DFT results

crystal, symmetry, theory, result
Sc2Zn3Al, Cm, r2SCAN+SOC, volume per atom 17.5 Å³ per atom
BeCdSi₂As₄, I4̄, TPSSh, volume per atom 21.5 Å³ per atom
Sr-Ca-Pt-Zn compound SrCaPtZn, F4̄3m, r2SCAN, density 6.663 g/cm3; mean nearest-neighbour distance 3.155 Å; lattice parameter along the a axis 7.287 Å; average distance from the Zn site to its 8 nearest neighbors 3.155 Å
strontium cadmium iodide (Sr₂CdI₆), P3̄1m, r2SCAN+D4, hole effective mass (harmonic mean over directions) 0.832 m_0